Simulation summary

crystal; case; functional; remark; Arrhenius activation energy of the surface reaction starting from the adsorbed state at 250 °C [eV]; log10 of the frequency factor for reaction of the adsorbed molecule in s⁻¹ at 250 °C; log10 of the surface reaction rate constant relative to the adsorbed state, k in s⁻¹, T = 250 °C; common logarithm of the rate coefficient for the reverse process (per second) at 250 °C; log10 of the reaction probability at 250 °C
dried amorphous SiO2, with strained, exposed Si and 1.4 free OH per nm²; reaction SnCl4 → SnCl3* + Cl* (opening one of the surface's Si-O bonds), 1.45 nm² cell, gas at 10 Pa; transition-state theory on r2SCAN+rVV10; "this method missed its lab check on sticking probabilities; an unconfirmed saddle; one patch of a glass that a learned potential made; the slab has a lower form; with estimated vibrations"; 0.66; 13.1; 6.8; -9.0; -2.6